DFT results

According to r2SCAN+U, rhombohedral double perovskite Sr2CrOsO6 has a density of 7.16 g/cm^3.
According to HSE, MnF2 (space group P42/nmc) has a lowering of the HSE06 energy gap when all spins are set parallel of 0.66 eV and an E_g (HSE06, FM) of 4.58 eV.
At the r²SCAN level, LiSrNiF6 (space group C2/c) shows a density of 3.79 g/cm^3, an energy above the convex hull of competing phases of 16 meV/atom and an E_coh per atom of 4.48 eV per atom.
According to r²SCAN, Ag5H2F12 (space group P21/c) has a volume per atom of 12.8 Å³ per atom.
At the r²SCAN level, KYSn (space group Pnma) shows a formation energy from the elements of -0.47 eV per atom.
According to r2SCAN+rVV10, Rb2KMgCl5 (space group P4/mmm) has a formation energy from the elements of -2.28 eV per atom.
According to r²SCAN, V2MoSnH (space group Ama2) has a bulk modulus of 192 GPa.
At the r²SCAN level, BaNb3Sn5 (space group P6/mmm) (spin-unpolarized) shows a bulk modulus of 86 GPa.